Computed values

trigonal Fe-Co-Pt compound Fe₂Co₇Pt (space group P3m1) by PBE => density of states within about 0.2 eV of the Fermi energy 1.067 states/eV per atom, spin polarization near the Fermi level -67.96 %, largest local magnetic moment (spin contribution) 2.509 μ_B
trigonal CN₂Ta₂V (space group P3m1) by SCAN => density of states within about 0.2 eV of the Fermi energy 0.460 states/eV per atom
CrC (space group Fm-3m) by SCAN => density of states within about 0.2 eV of the Fermi energy 1.033 states/eV per atom, mean magnitude of the group velocity on the Fermi surface 3.297 10⁵ m/s
beta-brass (CuZn) (space group Pm3̄m), -3.6% biaxial strain in the (110) plane by PBEsol => density of states within about 0.2 eV of the Fermi energy 0.237 states/eV per atom, mean magnitude of the group velocity on the Fermi surface 13.24 10⁵ m/s, total energy per atom referenced to zero strain 29.47 meV/atom, average in-plane stress (σxx + σyy)/2 (tensile > 0) -11.88 GPa
rhombohedral Ni-Au-Sn compound Ni₃Au₃Sn₂ (space group R3m), at 20 GPa by r²SCAN+SOC => density of states within about 0.2 eV of the Fermi energy 0.411 states/eV per atom
orthorhombic tungsten molybdenum nitride W₂MoN₃ (space group Amm2), +3% biaxial strain in the (010) plane by PBEsol => density of states within about 0.2 eV of the Fermi energy 0.587 states/eV per atom
Hf2WSiC4 (space group P3m1), at 6 GPa by PBE => density of states within about 0.2 eV of the Fermi energy 0.410 states/eV per atom
tetragonal Ge₂SiW (space group P4̄m2) by LDA => density of states within about 0.2 eV of the Fermi energy 0.965 states/eV per atom, mean magnitude of the group velocity on the Fermi surface 3.168 10⁵ m/s